DFT results

RhPtSb2 (P-3m1) | r²SCAN | Re ε_r at 633 nm wavelength -9.1 | ε_2 at 633 nm 16
Ti5Sb3S (P63/mcm, hexagonal) | r²SCAN | S 3p orbital occupancy per atom 4.5 | S 3p-band center vs. E_F (occupied states) -5.90 eV
FeGa2GeO6 (C2/c, monoclinic) | r²SCAN+U | T_N 12 K | mean-field ordering temperature 32 K | Curie–Weiss θ 27 K | spin wave (SW) bandwidth W_SW 7.5 meV | spin-wave velocity v_sw (maximum) 0.48 km/s | slowest magnon speed 0.20 km/s
GdCoO3 (Pnma, orthorhombic) | HSE06 | calculated E_g 3.02 eV
CrMn2Fe (Fm-3m, cubic) | r²SCAN | net magnetic moment μ 1.00 μB per atom
Nb6MoRh (I4/mmm) | r²SCAN | mean Bader charge on niobium atoms 0.32 e | mean Bader charge on molybdenum atoms -0.53 e | mean Bader charge on rhodium atoms -1.41 e
ScMgNiGa (F-43m) | r²SCAN | interband part of Im ε(ω) at a photon energy of 0.5 eV 60 | interband part of Im ε(ω) at a photon energy of 0.75 eV 52 | interband part of Im ε(ω) at a photon energy of 1 eV 30 | interband part of Im ε(ω) at a photon energy of 1.25 eV 15 | interband part of Im ε(ω) at a photon energy of 1.5 eV 10 | interband part of Im ε(ω) at a photon energy of 2 eV 8.1
RbTlRhF6 (P312, trigonal) | HSE06 | calculated minimum direct band gap 0.93 eV